LuNi2In4 in Pnma
functional: DFT-PBE
lattice parameter a: 17.97 Å
b lattice parameter: 4.299 Å
c-axis lattice parameter: 7.171 Å

Ti3V2CN4 in R3m
functional: DFT-PBEsol
lattice parameter a: 2.946 Å
c-axis lattice parameter: 36.07 Å
density: 5.759 g cm⁻³
average nearest-neighbor distance: 2.071 Å
minimum first-shell distance around N: 2.052 Å
distance from nitrogen to the furthest atom in its first coordination sphere: 2.113 Å

GeSc2Se2Te2 in I-4m2, -1.6% biaxial strain in the (001) plane
functional: DFT (r2SCAN)
lattice parameter a: 5.581 Å
c-axis lattice parameter: 11.62 Å
density: 5.282 g cm⁻³
average nearest-neighbor distance: 2.777 Å
minimum first-shell distance around Te: 2.791 Å
distance from tellurium to the furthest atom in its first coordination sphere: 2.952 Å

YScInN3 in Imm2
functional: DFT (LDA)
lattice parameter a: 3.286 Å
b lattice parameter: 4.657 Å
c-axis lattice parameter: 9.746 Å
density: 6.474 g cm⁻³
average nearest-neighbor distance: 2.268 Å

CoNiGeSi in Pmc2_1
functional: DFT-PBEsol
lattice parameter a: 3.233 Å
b lattice parameter: 5.791 Å
c-axis lattice parameter: 5.239 Å
density: 7.392 g cm⁻³
average nearest-neighbor distance: 2.281 Å
minimum first-shell distance around Ge: 2.314 Å

MgNb2O6 in P42/mnm
functional: DFT-PBEsol
lattice parameter a: 4.723 Å
c-axis lattice parameter: 9.150 Å
density: 4.981 g cm⁻³
average nearest-neighbor distance: 1.986 Å
measured: MgNb2O6 (columbite, Pbcn): density 5.04 g/cm³

ScPb2TaO6 in Pmm2, -1% biaxial strain in the (001) plane
functional: DFT-PBEsol
lattice parameter a: 3.991 Å
b lattice parameter: 5.711 Å
c-axis lattice parameter: 5.894 Å
density: 9.101 g cm⁻³
average nearest-neighbor distance: 2.077 Å
minimum first-shell distance around Pb: 2.298 Å

Fe2PtNi in P2/m, +1.5% biaxial strain in the (001) plane
functional: DFT-PBE
lattice parameter a: 4.533 Å
b lattice parameter: 2.703 Å
c-axis lattice parameter: 4.495 Å
density: 11.64 g cm⁻³
average nearest-neighbor distance: 2.622 Å
minimum first-shell distance around Fe: 2.622 Å

WNbO4 in Cmmm
functional: DFT-PBEsol
lattice parameter a: 6.977 Å
b lattice parameter: 7.038 Å
c-axis lattice parameter: 2.762 Å
density: 8.344 g cm⁻³
average nearest-neighbor distance: 1.990 Å
minimum first-shell distance around O: 1.950 Å

cubic pyrochlore scandium digermanate, -0.8% biaxial strain in the (111) plane
functional: DFT-PBEsol
lattice parameter a: 9.591 Å
density: 5.228 g cm⁻³
average nearest-neighbor distance: 1.929 Å
minimum first-shell distance around Ge: 1.871 Å
distance from germanium to the furthest atom in its first coordination sphere: 1.892 Å
ε⊥ (normal to the (111) plane): 0.647 %

cubic monostrontium ruthenate
functional: DFT-PBEsol
lattice parameter a: 3.905 Å
density: 6.599 g cm⁻³
average nearest-neighbor distance: 2.114 Å
measured: SrRuO3 (orthorhombic, Pnma): density 6.484 g/cm³

MnFe2CoNi8 in Pmm2
functional: DFT-PBE
lattice parameter a: 3.539 Å
b lattice parameter: 3.572 Å
c-axis lattice parameter: 10.63 Å
density: 8.586 g cm⁻³
average nearest-neighbor distance: 2.487 Å